Calculated properties

| formula | case | functional | alloy formation energy referenced to the corresponding In2SeS and Ga2SeS sheets [meV atom⁻¹] |
|---|---|---|---|
| In2Ga4Se3S3 | sheet | DFT (PBEsol) | 8.969 |